Computed values

r2SCAN+rVV10 predicts that CuHg2AlTe4 in Pmn21, No. 31 has an energy of the next band above the CBM at the same k-point, relative to the CBM of 0.46 eV, a closest approach in energy of the top valence band to the next lower band around the VBM of 0.00 eV, a smallest principal effective mass of holes of 0.56 m0, a hole effective mass in the heaviest direction of 1.06 m0, an energy separation between the VBM and the opposite-spin valence band edge of 0.00 eV and a splitting between the top two valence bands at the VBM of 0.03 eV. r2SCAN+U+rVV10 predicts that SrMn2F6 in Pnma, No. 62 has a net spin moment of 0.00 μB per atom.